CsNa2Sb (space group Pmmn) | r2SCAN+rVV10 | distance to the next valence band: 0.07 eV